Simulation summary

| compound | theory | remark | valence-band edge of InGaP2 above that of ZnSe [eV] | conduction-band edge of InGaP2 above that of ZnSe [eV] |
|---|---|---|---|---|
| P-4m2 InGaP2(001) [zincblende (100)] on F-43m ZnSe(100), fit 2 | r2SCAN+rVV10 with dielectric-dependent hybrid r2SCAN band edges | not checked against measurements | 0.32 | -0.53 |